First-principles data

Pb2BiI (R-3m) by LDA → computed Eg 0.00 eV
CrO8Rb3 (I-42m) by RS-DDH → computed Eg 5.42 eV
C7H8Cl2O4 (C2), under an applied pressure of 4 GPa by r2SCAN+D3(BJ) → computed Eg 3.89 eV
Cl6CsInPb (P312), ε_biax = +1.5% in the (0001) plane by DSH → computed Eg 6.43 eV
AlLaZn3 (I4mm), -1.6% [110] uniaxial strain by HSE06 → computed Eg 0.00 eV
Bi4S7Sn (Cm), in the GeBi4S7 lattice by HSE06 → computed Eg 0.73 eV
Ga4SSe3 (P3m1) by HSE06@PBE → computed Eg 1.84 eV
C9H8BrNO (P-1), under an applied pressure of 6 GPa by rVV10 → computed Eg 2.50 eV